Task: estimate the DFT-PBE result for PdTe2 (P-3m1).
Answer: density 7.91 g/cm³, energy above competing phases -63 meV/atom, cohesive energy 3.18 eV/atom and states at Fermi level 0.50 per eV per atom
In experiments on PdTe2 (P-3m1), the density is 8.3 g/cm³ (Cd(OH)2 (C6) type, single crystal, X-ray density).

Q: What does DFT-PBE give for EuRhO3 (Pnma)?
A: The density is 8.28 g/cm³, the energy above competing phases is -4 meV/atom, the cohesive energy is 5.25 eV/atom and the states at Fermi level is 1.52 per eV per atom.

Q: What does DFT-PBE give for Au1 Cl2 Cs1 (R-3m)?
A: The density is 4.57 g/cm³, the energy above competing phases is 25 meV/atom and the cohesive energy is 2.82 eV/atom.

Q: What does DFT-r2SCAN give for YCo2Al5 (Immm)?
A: The density is 4.41 g/cm³, the cohesive energy is 4.38 eV/atom and the states at Fermi level is 0.541 per eV per atom.

Q: What does r²SCAN+rVV10 give for Br4 Cl1 Cs1 Pb2 (I4/mcm)?
A: The density is 5.76 g/cm³, the energy above competing phases is -4 meV/atom and the cohesive energy is 3.20 eV/atom.

Task: estimate the DFT-PBE result for Hf1 Li2 S3 (C2/m).
Answer: density 4.46 g/cm³, energy above competing phases -59 meV/atom and cohesive energy 4.66 eV/atom

Q: What does DFT-PBE give for CuCo2O4 (Fd-3m)?
A: The density is 6.09 g/cm³, the cohesive energy is 4.68 eV/atom and the states at Fermi level is 0.78 per eV per atom.

Task: estimate the DFT-PBE result for brannerite-type UTi₂O₆.
Answer: density 6.28 g/cm³, energy above competing phases 12 meV/atom, cohesive energy 7.06 eV/atom and states at Fermi level 0.83 per eV per atom
Experiment gives it a density of 6.35 g/cm³ (brannerite, single crystal).

Task: estimate the DFT-r2SCAN result for Lu1 O6 Rb3 (P6₃/m).
Answer: density 4.24 g/cm³, energy above competing phases 213 meV/atom and cohesive energy 3.89 eV/atom

Task: estimate the r²SCAN+rVV10 result for antiperovskite potassium auride oxide.
Answer: density 3.95 g/cm³, energy above competing phases 29 meV/atom and cohesive energy 2.69 eV/atom

Task: estimate the DFT-r2SCAN result for Ba3 Mo2 Nb2 O12 (P4/mmm).
Answer: density 6.26 g/cm³, energy above competing phases 51 meV/atom, cohesive energy 6.22 eV/atom and states at Fermi level 0.34 per eV per atom

Q: What does r²SCAN+rVV10 give for Cl3 In1 K2 (Cmmm)?
A: The density is 3.14 g/cm³, the energy above competing phases is 65 meV/atom and the cohesive energy is 3.22 eV/atom.

Task: estimate the r²SCAN+U result for monoclinic double perovskite Sr₂MnTeO₆.
Answer: density 5.78 g/cm³

Q: What does DFT-r2SCAN give for Al2 Cs1 F7 (P4/mmm)?
A: The density is 3.84 g/cm³, the energy above competing phases is 56 meV/atom and the cohesive energy is 5.09 eV/atom.

Q: What does DFT-r2SCAN give for Ir1 Si3 Th1 (I4mm)?
A: The density is 9.54 g/cm³, the energy above competing phases is -16 meV/atom, the cohesive energy is 6.27 eV/atom and the states at Fermi level is 0.35 per eV per atom.

Task: estimate the DFT-r2SCAN result for B2 Eu1 O6 Y1 (Fm-3m).
Answer: density 7.03 g/cm³, energy above competing phases 904 meV/atom, cohesive energy 5.87 eV/atom and states at Fermi level 0.12 per eV per atom

Task: estimate the r²SCAN+U+rVV10 result for Bi2 Fe1 Mn1 O6 (Cm).
Answer: density 7.95 g/cm³ and energy above competing phases 43 meV/atom

Task: estimate the r²SCAN+rVV10 result for alpha-Hg3S2Cl2 (I213).
Answer: density 6.85 g/cm³, energy above competing phases -62 meV/atom and cohesive energy 2.13 eV/atom
When Hg3S2Cl2 (I213) is measured, the density is 6.845 g/cm³ (corderoite, calculated from X-ray cell).

Task: estimate the DFT-r2SCAN result for ZrF₄ (zirconium(IV) fluoride) (I4₁/amd) (NM calculation).
Answer: density 4.58 g/cm³ and cohesive energy 5.84 eV/atom
In experiments on ZrF4 (C2/c), the density is 4.66 g/cm³ (X-ray) and the cohesive energy is 5.85 eV per atom (heats of formation).

Task: estimate the DFT-PBE result for C2 Cl3 Eu1 Gd3 (P2₁/m).
Answer: density 5.98 g/cm³, energy above competing phases 61 meV/atom, cohesive energy 4.96 eV/atom and states at Fermi level 0.36 per eV per atom

Task: estimate the DFT-r2SCAN result for K1 O3 Ru1 (R-3).
Answer: density 4.29 g/cm³ and cohesive energy 4.53 eV/atom

Task: estimate the r²SCAN+D3 result for Li2 S3 Zr1 (C2/m).
Answer: density 3.17 g/cm³ and energy above competing phases -81 meV/atom

Q: What does DFT-r2SCAN give for LuP₃O₉ (lutetium metaphosphate) (R32)?
A: The density is 2.71 g/cm³, the energy above competing phases is 21 meV/atom and the cohesive energy is 5.78 eV/atom.

Task: estimate the DFT-r2SCAN result for Ge1 La1 Ti1 (P4/nmm).
Answer: density 6.02 g/cm³, energy above competing phases 6 meV/atom, cohesive energy 4.89 eV/atom and states at Fermi level 0.51 per eV per atom